DFT results

compound; case; functional; remark; result
aluminum nitride AlN; beryllium substituting for aluminum paired with zinc substituting for aluminum, charge +1, spin 3/2, about Cs symmetry, nucleus: Al with 4 N at 1.87 to 1.89 Å, 1.89 Å from the atom with the most spin; DD-PBE0 on HSE06 geometries; "a lower, rearranged state exists; a state with opposed spins is lower; the ground state is unsure; the isotropic part lacks core polarization"; "a_iso(²⁷Al) -7.83 MHz; ²⁷Al anisotropic hyperfine constant b (A∥ = a + 2b) 0.30 MHz"
RhCl(CO)₂* dissociation to Rh(CO)₂* + Cl* on H/Rh(211) with 11.2 H atoms/nm²; cell cross-section 1.07 nm^2; optB88-vdW//rev-vdW-DF2; "the same calculation in rev-vdW-DF2 missed its lab check on clean surfaces' barriers; the barrier may be too high, as the path starts above the reactants' lowest state; any barrier to entering the layer is left out"; TS energy vs. gas-phase reactant -3.19 eV